Computed values

When InSb2S4Cl in No. 12 is calculated with derived from a calculation of effective masses (r2SCAN on HSE06+D3's structure, without spin-orbit coupling), the ⟨mh*⟩ parallel to the layers (r²SCAN) is 0.78 m_e.
When InTlBr2 in No. 59 is calculated with r2SCAN meta-GGA, the ⟨mh*⟩ parallel to the layers (r²SCAN) is 0.43 m_e.
We ran derived from a calculation of effective masses (r2SCAN on HSE06+D3's structure, without spin-orbit coupling) on ordered W0.5Mo0.5Te2 in No. 187 and found that its ⟨mh*⟩ parallel to the layers (r²SCAN) is 1.05 m_e.
When Mo2WTe6 in No. 187 is calculated with derived from a calculation of effective masses (r2SCAN on HSE06+D3's structure, without spin-orbit coupling), the ⟨mh*⟩ parallel to the layers (r²SCAN) is 0.51 m_e.
When BiSI in No. 59 is calculated with derived from a calculation of effective masses (r2SCAN on HSE06+D3's structure, without spin-orbit coupling), the ⟨mh*⟩ parallel to the layers (r²SCAN) is 0.40 m_e.